When the Pd₃PtP(100) surface (space group No. 12) (10.9 Å film) is calculated with r²SCAN+SOC, the workfunction is 4.7 eV.
When the InPtMg₂Sr(100) surface (space group No. 107) (8.7 Å film) is calculated with r²SCAN, the workfunction is 3.4 eV.